Computed values

Within r2SCAN shifted to the HSE06 gap, YNb2O5N (P1) is found to have a direct absorption onset at α = 1 μm⁻¹ of 3.65 eV, a theoretical E_onset − E_g of 0.01 eV, a direct absorption onset at α = 10 μm⁻¹ of 4.22 eV, a direct optical absorption coefficient α at λ = 589 nm of 0.00 per μm and an ideal PCE at 0.5 μm absorber thickness (direct transitions only) of 0.7 %.
Cs3TlU2Se6 (No. 12) was studied in r2SCAN+rVV10, where its theoretical bandgap energy equals 0.4 eV.